| formula | system | method | remark | specific resistance added to the clean boundary's [fΩ m²] | specific resistance [fΩ m²] | mean electron reflection probability [%] | Landauer conductance per area [×10¹⁵ S/m²] |
|---|---|---|---|---|---|---|---|
| interstitial C at the asymmetric 52.2° grain boundary (3 -4 0)/(2 -11 10) (Σ75) in fcc Cu | site ranked 50 of 70 from the most stable by a learned potential, 1.04 solute atoms per nm² | LAK + Landauer transport | the same calculation in r2SCAN missed its lab check on pure metals' clean boundaries | 0.111 | 0.313 | 26.7 | 0.8544 |
| W at the (101̄3)[12̄10] symmetric tilt boundary in hexagonal close-packed Ru | substitutional at Ru site, 1.5 solute atoms/nm² | LAK + Landauer transport | the same calculation in r2SCAN missed its lab check on pure metals' clean boundaries; may not be converged | 0.041 | 0.359 | 38.9 | 1.083 |